Calculated properties

RPBE//r2SCAN+rVV10 gives the reaction OH(surface) + 1/2 F2(g) → F(surface) + 1/2 O2(g) + 1/2 H2(g) on hydroxylated monoclinic HfO2(001), with 7.6 bridging OH per nm², after replacing 3.8 OH per nm² by F (1.05 nm² cell) (remark: not checked against measurements) a mean differential reaction energy over the range from zero to this coverage of -0.89 eV.